Computed values

When SnInNi in R3m, rhombohedral is calculated with PBEsol, the ΔHf is 0.0 eV/atom. We ran PBEsol+DMFT on Fe2Co in P-3m1 and found that its largest lasting magnetic moment of any d shell in the paramagnetic regime is 1.913 Bohr magnetons and its maximum equal-time d-shell moment is 2.413 Bohr magnetons. Experimentally, unstrained MgSiO3 (enstatite) has a refractive index of 1.65 (approximate average index). When akimotoite (magnesium metasilicate) in R-3, rhombohedral (biaxial ε∥ = +1.5%, (11-20) plane) is calculated with TASK, the strong-absorption onset (α = 10 μm⁻¹) is 9.336 eV, the reflectance at 589 nm is 5.425 %, the refractive index n (λ = 589 nm) is 1.607, the 589 nm extinction coefficient is 0.000, the refractive index n (λ = 193 nm) is 1.704 and the 193 nm extinction coefficient is 0.000. We ran MS-PBEl on Li3BrI2 in Imm2, orthorhombic and found that its mean atomic volume is 31 Å³/atom. When Ru4Si3Ge in R3, rhombohedral (-2.4% strain applied along the [1-100] axis) is calculated with rSCAN, the calculated Eg^dir is 0.327 eV. We ran PET-OMat-S (machine-learned potential) on SnBi4Se4 in C2/m, monoclinic and found that its bulk elastic modulus is 21 GPa. We ran PET-OMat-S (machine-learned potential) on Ni4Zr2HfGe2Si2 in Immm, orthorhombic and found that its lowest optical phonon frequency at Γ (imaginary shown as negative) is 88.27 cm⁻¹. We ran PBEsol on PtCo4Mn in P2/m, monoclinic (+1.5% strain applied along the [100] axis) and found that its mean atomic volume is 12 Å³/atom.